Calculated properties

| formula | case | functional | remark | ⁷¹Ga quadrupolar coupling constant C_Q [MHz] |
|---|---|---|---|---|
| amorphous In-Ga-O with In:Ga = 1:5 | Ga atom (bonded to 4 O; 3.15 Å from the defect) at interstitial H (charge +1; as a hydroxyl; nearest metals Ga at 2.4 Å, Ga at 2.5 Å, Ga at 2.6 Å, In at 2.8 Å and Ga at 2.8 Å) | LAK on r²SCAN geometries | such values missed their lab check; a learned potential made the glass | -19.4 |
| amorphous In-Ga-Zn-O (In:Ga:Zn = 1:4:1) | Ga atom (bonded to 4 O; 3.02 Å from the defect) at interstitial H (charge -1; as a hydroxyl; nearest metals Ga at 2.3 Å, Zn at 2.6 Å, Ga at 2.6 Å, In at 2.8 Å and Zn at 2.9 Å) | LAK on r²SCAN geometries | such values missed their lab check; a learned potential made the glass; metals trap two of the electrons, and in HSE06 such forms are almost never as stable as charge +1; includes a lasting rearrangement of the glass | -14.7 |